N at a subsurface interstitial site of the Al/Sc-terminated Al₃Sc(111) surface, energetically most favourable site up to 2.15 Å into the slab, at 1.1 N atoms per square nanometre by BEEF-vdW on rescaled rev-vdW-DF2 geometries (remark: the same calculation in rev-vdW-DF2 missed its lab check on pure metals) -> absorption energy (N taken from gaseous NH3 minus 3/2 H2, negative if exothermic) -0.21 eV, energy relative to N on the surface 0.11 eV
CH3NC(CH3)NCH adsorbed on Al/Ni-terminated NiAl(110) by r2SCAN+rVV10//rev-vdW-DF2 (remark: the same calculation in rev-vdW-DF2 missed its lab check) -> formation energy (against CH4(g), NH3(g) and H2(g)) 4.78 eV
W(110) (clean surface), Si2Cl6 adsorbed on a full inhibitor layer of butanethiol (bound by BuSH → C4H9* + S* + ½ H2; 2.7 per nm²), less one molecule per cell,, lateral cell area: 1.48 nm² by r2SCAN+rVV10 -> shortest distance from the molecule's Cl to the surface's W 2.90 Å, height of the precursor's Si above the undisturbed layer's top heavy atom 1.3 Å, net Bader charge of the adsorbed molecule -0.12 e
wurtzite OZn in P6₃mc, substitutional As on the O site (AsO), neutral charge state, 1 unpaired electron, defect concentration 1 × 10²⁰ cm⁻³ by r2SCAN + T-matrix and Boltzmann transport (remark: this method missed its lab check; leaves out scattering by the defect's spin or reorientation) -> lattice thermal conductivity at 300 K (perpendicular to c) 22.7 W/(m K), lattice thermal conductivity at 300 K (along c) 27.9 W/(m K)
clean Si(001)-(2×1) surface with a nearby Sb atom in the nearest equivalent top site without a bond to the reaction site, reaction Si2H6(g) → Si2H5* + H* (dissociative adsorption) at the two atoms of one dimer (bare Si and bare Si), 2.36 nm² slab cell by r2SCAN+rVV10 -> Si-Si distance at the transition state (a bond that the reaction forms) 2.95 Å, H-Si distance at the transition state (a bond that the reaction forms) 1.62 Å, Si-H distance at the transition state (a bond that the reaction breaks) 1.68 Å, lower bound on the transition state's imaginary frequency 143 cm-1
4H-CSi, substitutional vanadium on the Si site, at the k site of Si, total magnetic moment 1 μ_B for q = 0 and 2 μ_B for q = -1 by HSE06 + one-dimensional multiphonon theory (remark: other routes probably dominate; such values missed their lab check badly, and real capture can be far faster) -> direct multiphonon capture cross-section at 300 K (electron capture at charge 0) 5.7e-20 cm², direct multiphonon capture cross-section at 150 K (electron capture at charge 0) 6.8e-20 cm², direct multiphonon capture cross-section at 450 K (electron capture at charge 0) 6.9e-20 cm², direct multiphonon capture coefficient at 300 K (electron capture at charge 0) 1.1e-12 cm³/s, activation energy of the capture cross-section near 300 K (electron capture at charge 0) 0.00 eV
3C-SiC (F-43m) with Sn on 3.7% of the C sites (1.8×10²¹ cm⁻³), periodic array of neutral dopants, at the undoped r2SCAN lattice, no spin-orbit coupling by DFT (r2SCAN) (remark: not checked against measurements; the valence band edge is ill-defined) -> calculated mean energy of the Sn p level in the gap (above the valence band edge) 0.81 eV, calculated bottom of the Sn p level in the gap (above the valence band edge) -0.18 eV, calculated top of the Sn p level in the gap (above the valence band edge) 1.46 eV, filling of the Sn p level in the gap 100 %, share on Sn of the Sn p level in the gap 34 %
sapphire (Al₂O₃), substitutional Sb on the Al site (SbAl), charge state -2, off-center Sb, phonon-carrier scattering neglected, directionally averaged by r2SCAN + T-matrix and Boltzmann transport (remark: this method missed its lab check on dopants that give free carriers; the defect's scattering is probably a little low; may not be converged in the phonon mesh; the change in the bonds probably reaches beyond the atoms calculated) -> threshold defect concentration (lowering the lattice thermal conductivity at 300 K by 10%) 1.1e+19 cm⁻³, threshold defect concentration (lowering the lattice thermal conductivity at 300 K by 50%) 1.7e+20 cm⁻³